Simulation summary

* (111)-oriented CoSi₂ with a bare surface ending in the atomic planes Si, Co, Si, surface Si atom (bonded to H, 3 Co and 3 Si, and to Si of the adsorbate; 0.1 Å below the adsorbate-free surface's top heavy atom) beside reacted Si2H6 (split into SiH3 (on Co) and SiH3 (on Co and Si)), adsorbed at an areal density of 0.91/nm²: r²SCAN on r²SCAN+rVV10 geometries (remark: other products may be lower) Bader atomic charge q(Si) in the electronic ground state 0.85 e, net Bader charge of the core-ionized silicon atom, core-hole charge included -0.18 e
* hafnia in No. 29, interstitial Pd atom: DD-RSH-CAM d_min(Pd–O), q = -4 2.12 angstrom
* reaction Sc(N(CH3)2)2* + H* → Sc(N(CH3)2)* + HN(CH3)2* on Al/Sc-terminated Al3Sc(111): optB88-vdW//rev-vdW-DF2 (remark: this method puts whole depositions too far uphill) ΔE_r (each adsorbed species calculated separately) 0.78 eV
* Cu(NH₂)⁺ formation from gas-phase CuCl(NH₂) (e⁻ + CuCl(NH₂) → Cu(NH₂)⁺ + Cl + 2e⁻): CCSD(T)//ωB97X-D3(BJ) (remark: not checked against measurements) thermodynamic threshold energy at 0 K 11.34 eV